Calculated properties

Calculations on MgCeSn (space group I4/mmm, #139) with SevenNet-l3i5 (machine-learned potential) yield a lowest optical phonon at the zone centre (negative if imaginary) of 38.95 cm⁻¹.

With PBEsol, we obtain for Mg$_{3}$HgTe$_{4}$ (space group P-43m, #215) a lowest optical phonon at the zone centre (negative if imaginary) of 30.34 cm⁻¹.

With rVV10, we obtain for HfSnPtSe6 (space group R3) (+2.4% biaxial strain in the (0001) plane, other dimensions held) a lowest optical phonon at the zone centre (negative if imaginary) of 14.94 cm⁻¹.

Calculations on Au$_{2}$AgCuIn$_{2}$ (space group P-4m2, #115) with HSE06 yield a lowest optical phonon at the zone centre (negative if imaginary) of 52.33 cm⁻¹.